* tetragonal LaAuSe (P4/nmm): LDA calculated band gap 0.20 eV
* hexagonal tungsten disulphide (P-6m2): HSE06+D3 lattice constant a 3.143 Å, lattice constant c 19.40 Å, density 7.443 g/cm³, mean distance to the nearest neighbour 2.391 Å, shortest distance from W to its first shell of neighbours 2.391 Å, longest distance from W to its first shell of neighbours 2.391 Å; vs measured: WS2 (P63/mmc): density 7.51 g/cm³
* rhombohedral Zn3HgS2Se2 (R3m): r²SCAN density 5.652 g/cm³, mean distance to the nearest neighbour 2.415 Å, lattice constant a 3.996 Å, lattice constant c 39.44 Å, mean distance from the Zn site to its 4 nearest neighbours 2.428 Å
* hexagonal NiCu15 (P-6m2): SevenNet-0 (machine-learned potential) shear modulus (Hill average) 40.91 GPa, Young's modulus (Hill average) 112.0 GPa, elastic constant C11 192.9 GPa, elastic constant C12 116.6 GPa, elastic constant C13 108.7 GPa, elastic constant C33 230.0 GPa
* tetragonal KV2S2O (P4/mmm), biaxially strained by +0.8% in the (001) plane: r²SCAN net moment 0.00 μB/atom
* Ge6SnSi3C6 (Pm), +1% biaxial strain in the (001) plane: r²SCAN hole mass (harmonic mean over directions) 0.408 m_e, energy relative to the unstrained cell 3.069 meV/atom, mean in-plane stress, positive in tension 3.538 GPa
* tetragonal BaCdAsF (P4/nmm), -1.5% strain applied along the [001] axis: DD-RSH-CAM calculated band gap 1.84 eV
* orthorhombic La2PAs (Imma): PET-OMat-S (machine-learned potential) volume 28.7 Å³/atom